Simulation summary

Formula  Space group  System  experiment  Method  Result
Zn$_2$SnGeO$_6$  R3  -  -  PBEsol  volume 10.4 Å³/atom
HfPtS$_4$  P2/m  (100)-plane biaxial strain: -1%  -  PET-OMAD-S+D3(BJ) (machine-learned potential)  strain energy E$_s$ 1.597 meV atom⁻¹; mean in-plane stress σ$_∥$ (positive = tensile) -1.423 GPa
tetragonal BTO  P4mm  +2% strain along [100], no Poisson relaxation  unstrained BaTiO3 (P4mm): band gap 3.1 eV (single crystal)  HSE06  calculated E$_{gap}$ 3.27 eV
VReS4  P-3m1  +1% biaxial strain in the (0001) plane  -  LDA  calculated E$_{gap}$ 0.00 eV